Calculations on the (11-20) face of In2AlSb2As in P3m1 (8.9 Å film) with DFT (PBEsol) yield a specific surface energy of 0.5 J/m^2.
Calculations on the (001) face of B1 PbTe (9.7 Å film) with PW91 (remark: doubtful: it includes the strain energy of another functional's geometry) yield a specific surface energy of 0.2 J/m^2.
Calculations on the (11-20) surface of Hf2PtNiGe2 in R3m (6.3 Å film) with DFT (PBE) (remark: doubtful: it includes the strain energy of another functional's geometry) yield a specific surface energy of 2.0 J/m^2.
Calculations on the (100) face of In2GaAs3 in I-4m2 (8.4 Å film) with PET-OMat-S (machine-learned potential) yield a specific surface energy of 0.5 J/m^2.
Calculations on the (11-20) face of ordered Ge0.5SiSn0.5C in P3m1 (7.0 Å film) with DFT (PBEsol) yield a specific surface energy of 1.1 J/m^2.
Calculations on the (110) face of beta-brass (CuZn) in Pm-3m (4.2 Å film) with DFT (PBE) yield a specific surface energy of 1.0 J/m^2.
With r2SCAN meta-GGA, we obtain for the (10-10) face of 4H-ZnS in P6_3mc (13.3 Å film) (remark: doubtful: it includes the strain energy of another functional's geometry) a specific surface energy of 0.6 J/m^2.
Calculations on the (010) face of ordered NbAs0.5P0.5 in Imm2 (5.1 Å film) with DFT (PBE) yield a specific surface energy of 2.5 J/m^2.
With PBEsol+D3(BJ), we obtain for the (100) face of ordered Sn0.5Si0.5O2 in P-42_1m (6.7 Å film) (remark: doubtful: it includes the strain energy of another functional's geometry) a specific surface energy of 1.5 J/m^2.
Calculations on the (010) face of ordered W0.75Mo0.25Si2 in Cmmm (11.8 Å film) with vdW-DF-cx (remark: doubtful: it includes the strain energy of another functional's geometry) yield a specific surface energy of 2.9 J/m^2.
Calculations on the (11-20) face of MgSnSSe in R3m (7.8 Å film) with DFT-LDA yield a specific surface energy of 0.5 J/m^2.
With SCAN, we obtain for the (001) surface of Cd2P3Cl in C2/c (11.3 Å film) (remark: doubtful: it includes the strain energy of another functional's geometry) a specific surface energy of 0.8 J/m^2.